BaMg2P2(0001) [P-3m1] grown on AgScSe2(10-10) [P-3m1] was studied in r2SCAN+rVV10, where its interface separation energy equals 0.858 J/m^2 and its shortest interfacial contact distance equals 2.45 Å.
PbS(100) [Fm-3m] grown on Si(110) [Fd-3m], coincidence cell 2 was studied in r2SCAN+rVV10, where its interface separation energy equals 1.17 J/m^2, its shortest interfacial contact distance equals 2.14 Å and its interfacial dipole equals -1.04 eV.
Fe3O4(100) [Fd-3m] grown on TiN(100) [Fm-3m] was studied in r2SCAN+rVV10, where its interface separation energy equals 3.16 J/m^2, its shortest interfacial contact distance equals 1.89 Å and its contact potential difference Φ(Fe3O4) − Φ(TiN) equals 2.08 eV.
YbSi2(11-20) [P6/mmm] grown on CdSe(10-10) [P63mc] was studied in r2SCAN+rVV10 (remark: this method failed a lab check: work of separation), where its interface separation energy equals 0.851 J/m^2.